According to GGA-PBEsol, Cl interface diffusion at the Mo(110) ∥ TaN(0001) CSL interface (WC-type TaN, N termination) (matched at 15:14 surface cells, rotated by 0.4°, TaN strained by 1.4% and -0.7%) (remark: the same calculation in r2SCAN missed its lab check; an idealized interface) has a ΔE for moving the solute from its most stable bulk Mo site to the segregation site (negative = downhill) of -1.01 eV.

At the RPBE level, Sn at the Σ9 (221)[1-10] symmetric tilt grain boundary in bcc Mo (1.12 solute atoms per nm²) (remark: the same calculation in r2SCAN missed its lab check) shows a min. E_seg, E(most stable segregation site) − E(most stable site in bulk Mo) of -1.17 eV.

According to r²SCAN, H diffusion along the coincidence interface of Mo(001) with TiN(001) (matched at 8:9 surface cells, rotated by 45°, TiN strained by -0.7% and -0.7%) (remark: this method missed its lab check; an idealized interface) has a ΔE for moving the solute from its most stable bulk Mo site to the segregation site (negative = downhill) of -0.74 eV.